{"formula": "rhombohedral SiPF7", "sg": "R3m, no. 160", "case": "(02-21) slab", "xc": "r2SCAN+rVV10", "surface energy σ [J m-2]": 0.10}
{"formula": "HfTeO5", "sg": "C2/c", "case": "(110) surface", "xc": "DFT-r2SCAN", "remark": "may be polar", "surface energy σ [J m-2]": 1.40}
{"formula": "cubic Na8Li(CN2)3(N3)3", "sg": "Pm-3m, no. 221", "case": "(2 1 1) slab", "xc": "DFT-r2SCAN", "remark": "may be polar", "surface energy σ [J m-2]": 0.52}
{"formula": "trigonal Pd2In2Ga", "sg": "P-3m1, no. 164", "case": "(01-12) slab", "xc": "DFT-r2SCAN", "surface energy σ [J m-2]": 1.01}